First-principles data

At the r2SCAN level, HgAsP (R3m) shows an elastic constant C33 of 20.92 GPa, an elastic constant C44 of 2.80 GPa and a Poisson's ratio (Hill average) of 0.271.
According to HISS, the CsIF6 (11-20) surface (R-3) (t_film = 4.1 Å) has an electron affinity of 3.07 eV.
According to HSE06, a substitutional Mn impurity at the Ni site (MnNi) in Cu3Ni2Ba (Cmcm) (sublattice concentration 1/8) has a density of states within about 0.4 eV of the Fermi level of 0.255 states/eV per atom, a spin polarisation near the Fermi level of 6.21 %, a net spin moment of the cell of 8.497 μB and a largest spin moment on one atom of 4.175 μB.
According to HSE06+D3, a two-dimensional crystal of Sc2Se3 (R-3m) (2-layer) has a theoretical smallest direct gap of 2.916 eV. As measured, bulk Sc2Se3 (Fddd) has a band gap of 2.13 eV.
At the HSE06 level, V4ZnGeC2 (P-6m2) shows a density of states within about 0.4 eV of the Fermi level of 0.431 states/eV per atom.
At the PET-MAD-S 1.6 (machine-learned potential) level, the Al4Pt2RhRu (110) surface (P4mm) (t_film = 6.5 Å) shows a surface energy of 1.70 J/m2.
At the PET-OMat-S (machine-learned potential) level, the Zn2AgPt2 (100) surface (P4/mbm) (t_film = 3.7 Å) shows a surface energy of 1.30 J/m2.
At the PBEsol level, HfCoGe2 (P4/nmm) shows a lowest optical phonon at the zone centre (negative if imaginary) of 97.14 cm⁻¹.